Calculations on the neutral point defect V_{S} (site 1 of 5) in Pb10S9Se (C2/m, no. 12) (vs. pure elements, 40 atoms/cell) with r2SCAN+SOC (remark: doubtful: it includes the strain energy of another functional's geometry) yield a formation energy of 2.11 eV.